{"compound": "Li3SbO4", "space_group": "Pmn21", "method": "MACE-MPA-0 (machine-learned potential)", "G_VRH [GPa]": 31.21, "E_Hill [GPa]": 79.90, "Poisson's ratio (Voigt–Reuss–Hill average)": 0.280, "longitudinal wave speed cL in a polycrystal [km s⁻¹]": 5.360, "polycrystalline transverse sound velocity [km s⁻¹]": 2.963, "elastic Debye temperature θD [K]": 428.6}
{"compound": "trigonal ordered Hg0.5Mg0.5S", "space_group": "P3m1", "method": "PET-OMat-S (machine-learned potential)", "G_VRH [GPa]": 18.15, "E_Hill [GPa]": 48.86, "elastic constant C11 [GPa]": 78.43, "elastic constant C12 [GPa]": 45.08, "elastic constant C13 [GPa]": 35.69, "elastic constant C33 [GPa]": 85.94}
{"compound": "CdSnSeTe", "space_group": "Pmm2", "method": "PET-OMat-S (machine-learned potential)", "G_VRH [GPa]": 13.16, "E_Hill [GPa]": 33.38}
{"compound": "orthorhombic Mn2Zn2N", "space_group": "Cmmm", "method": "MACE-MPA-0 (machine-learned potential)", "remark": "not the ground state", "G_VRH [GPa]": 37.48, "E_Hill [GPa]": 98.49}